{"compound": "Cu₃Se₂O₆Cl₂", "space_group": "C2/m", "method": "r2SCAN+rVV10", "bulk over shear modulus": 2.28, "longitudinal sound speed [km/s]": 3.59, "transverse sound speed [km/s]": 1.89, "mean sound speed [km/s]": 2.11, "Debye temperature [K]": 255, "minimum lattice thermal conductivity [W/(m K)]": 0.67}
{"compound": "Ba3Pd4Bi2", "space_group": "C2/m", "method": "r2SCAN+rVV10", "remark": "metallic, and in good metals electrons carry most of the heat", "bulk over shear modulus": 2.86, "longitudinal sound speed [km/s]": 3.12, "transverse sound speed [km/s]": 1.52, "mean sound speed [km/s]": 1.71, "Debye temperature [K]": 168, "minimum lattice thermal conductivity [W/(m K)]": 0.37}
{"compound": "SnSc₄GeN", "space_group": "Cmcm", "method": "DFT (r2SCAN)", "remark": "metallic, and in good metals electrons carry most of the heat", "bulk over shear modulus": 1.77, "longitudinal sound speed [km/s]": 5.97, "transverse sound speed [km/s]": 3.39, "mean sound speed [km/s]": 3.76, "Debye temperature [K]": 417, "minimum lattice thermal conductivity [W/(m K)]": 0.98}
{"compound": "TiRhBa₂O₆", "space_group": "Fm3̄m", "method": "DFT (r2SCAN)", "remark": "metallic, and in good metals electrons carry most of the heat", "bulk over shear modulus": 1.74, "longitudinal sound speed [km/s]": 6.82, "transverse sound speed [km/s]": 3.89, "mean sound speed [km/s]": 4.32, "Debye temperature [K]": 551, "minimum lattice thermal conductivity [W/(m K)]": 1.5}
{"compound": "Al₃Mn₂", "space_group": "P4₁32", "method": "DFT (r2SCAN)", "remark": "metallic, and in good metals electrons carry most of the heat", "bulk over shear modulus": 1.37, "longitudinal sound speed [km/s]": 6.06, "transverse sound speed [km/s]": 3.69, "mean sound speed [km/s]": 4.07, "Debye temperature [K]": 503, "minimum lattice thermal conductivity [W/(m K)]": 1.3}
{"compound": "PdLaCaGe₂", "space_group": "C2/m", "method": "DFT (r2SCAN)", "remark": "metallic, and in good metals electrons carry most of the heat", "bulk over shear modulus": 2.00, "longitudinal sound speed [km/s]": 4.36, "transverse sound speed [km/s]": 2.39, "mean sound speed [km/s]": 2.66, "Debye temperature [K]": 276, "minimum lattice thermal conductivity [W/(m K)]": 0.62}
{"compound": "Ag12GaSn3", "space_group": "P4/mmm", "method": "DFT (r2SCAN)", "remark": "metallic, and in good metals electrons carry most of the heat", "bulk over shear modulus": 4.24, "longitudinal sound speed [km/s]": 3.49, "transverse sound speed [km/s]": 1.48, "mean sound speed [km/s]": 1.67, "Debye temperature [K]": 189, "minimum lattice thermal conductivity [W/(m K)]": 0.52}
{"compound": "YFeSbO6", "space_group": "P312", "method": "r2SCAN+U", "bulk over shear modulus": 2.20, "longitudinal sound speed [km/s]": 6.70, "transverse sound speed [km/s]": 3.57, "mean sound speed [km/s]": 3.98, "Debye temperature [K]": 513, "minimum lattice thermal conductivity [W/(m K)]": 1.4}
{"compound": "Cu6TiTaS8", "space_group": "P-4m2", "method": "DFT (r2SCAN)", "remark": "metallic, and in good metals electrons carry most of the heat", "bulk over shear modulus": 1.68, "longitudinal sound speed [km/s]": 4.07, "transverse sound speed [km/s]": 2.35, "mean sound speed [km/s]": 2.60, "Debye temperature [K]": 283, "minimum lattice thermal conductivity [W/(m K)]": 0.65}
{"compound": "Nb₂Ta₂SrO₆", "space_group": "P4/mmm", "method": "DFT (r2SCAN)", "remark": "metallic, and in good metals electrons carry most of the heat", "bulk over shear modulus": 1.74, "longitudinal sound speed [km/s]": 6.65, "transverse sound speed [km/s]": 3.79, "mean sound speed [km/s]": 4.22, "Debye temperature [K]": 538, "minimum lattice thermal conductivity [W/(m K)]": 1.5}
{"compound": "GaNaGe₂O₆ clinopyroxene", "method": "DFT (r2SCAN)", "bulk over shear modulus": 1.87, "longitudinal sound speed [km/s]": 5.91, "transverse sound speed [km/s]": 3.30, "mean sound speed [km/s]": 3.68, "Debye temperature [K]": 486, "minimum lattice thermal conductivity [W/(m K)]": 1.4}
{"compound": "ZrHf₄N₄", "space_group": "I4/m", "method": "DFT (r2SCAN)", "remark": "metallic, and in good metals electrons carry most of the heat", "bulk over shear modulus": 1.86, "longitudinal sound speed [km/s]": 5.78, "transverse sound speed [km/s]": 3.23, "mean sound speed [km/s]": 3.60, "Debye temperature [K]": 455, "minimum lattice thermal conductivity [W/(m K)]": 1.2}